formula & symmetry & case & functional & average nearest-neighbor outward relaxation at the defect site [Å] & largest atomic shift in the host crystal [Å] \\
\hline
Ta$_5$Ti$_3$C$_8$ & C222 & neutral Ti vacancy (site 2 of 2), 32-atom host supercell & r2SCAN meta-GGA & 0.061 & 0.075 \\
Ca$_6$Ag$_{16}$N & Im$\bar{3}$m & neutral Ag vacancy (12-fold site), 46-atom host supercell & r2SCAN meta-GGA & -0.030 & 0.100 \\
CrCuAl & P4/nmm & neutral Cu vacancy, 24-atom host supercell & r2SCAN meta-GGA & -0.038 & 0.089 \\
Cu6InSi & Pmm2 & neutral Cu vacancy (site 3 of 4), 32-atom cell & r2SCAN meta-GGA & -0.034 & 0.190 \\
MgPt$_4$PdSb & P4/mmm & neutral Sb antisite on the Pt site, 28-atom host supercell & r2SCAN meta-GGA & 0.052 & 0.170 \\
BaPtPd$_2$Ga$_4$ & R$\bar{3}$m & neutral Pd antisite on the Ga site (4-fold site), 32-atom host supercell & r2SCAN meta-GGA & 0.158 & 0.224 \\
Sc$_2$Rh$_5$GaB$_2$ & P4/mbm & neutral B antisite on the Ga site, 40-atom host supercell & r2SCAN meta-GGA & -0.092 & 0.095 \\
Nb$_{12}$Al$_3$Sn & Pmmm & neutral Al vacancy (site 1 of 2), 32-atom host supercell & r2SCAN meta-GGA & 0.014 & 0.036 \\